Calculated properties

1. WIrO4 in Cmmm, (100) surface, 13.1 Å film: DFT (PBEsol) mean distance to the nearest neighbour 1.944 Å, distance between the film's outermost nuclei 12.75 Å, shortest distance between two atoms 1.827 Å